ordered AlSI0.5Br0.5 (Cm) | r2SCAN+rVV10 | ΔE(VB1–VB2) 0.98 eV
SrLaCuRuO6 (Pc) | r2SCAN meta-GGA (remark: elastically unstable) | elastic stiffness constant C11 239 GPa | elastic stiffness constant C12 112 GPa | elastic stiffness constant C13 124 GPa | elastic stiffness constant C22 174 GPa | elastic stiffness constant C23 92.8 GPa | elastic stiffness constant C33 290 GPa
SrCa2LaSe4 (P2/m) | r2SCAN+rVV10 | number of electrons in occupied 5d states per La atom 2.1 | number of electrons in occupied 4f states per La atom 0.2 | mean energy of the filled lanthanum 4f states measured from the Fermi level -3.33 eV | number of electrons in occupied 4p states per Se atom 5.1 | mean energy of the filled selenium 4p states measured from the Fermi level -4.23 eV
InPS4 (C2221) | r2SCAN+rVV10 | effective mass of electrons 0.58 m0